Computed values

When a two-dimensional structure of ordered Hf0.5Zr0.5STe0.5Se0.5 is calculated with DFT (PBE), the VBM depth below vacuum is 5.3 eV. When the (001) surface plane of Ba5P4 (space group Pnma) (8.4 Å thick) is calculated with DFT (PBEsol), the VBM depth below vacuum is 2.2 eV. When a two-dimensional structure of ordered SnS1.5Se0.5 (space group Cm) (4 ML) is calculated with r2SCAN+D3(BJ) (remark: doubtful), the electron effective mass m* is 0.38 m0. We ran HSE06 hybrid DFT on a slab model of the (110) surface of indium arsenide (InAs) (around 11 angstroms thick, outermost arsenic swapped out for phosphorus) and found that its electron affinity (EA) is 4.1 eV. When SnGe2O6 (space group C2) is calculated with SevenNet-0 (machine-learned potential), the K0 is 29 GPa. We ran DFT-LDA on a sheet of WMoO6 (space group Pmn21) (2 layers) and found that its VBM depth below vacuum is 8.7 eV. We ran r2SCAN meta-GGA on the (110) surface plane of B2 rhodium aluminide (17.0 Å thick) and found that its work function Φ is 5.0 eV. When a sheet of WMoTe4 (space group Pm) (2 layers) is calculated with DFT (PBEsol), the DOS within ~0.2 eV of EF is 0.221 states/eV per atom.